We ran HSE06 on the Ge1 Hf4 Ni1 (100) surface (I422) (6.5 Å thick film) and found that its work function is 2.97 eV.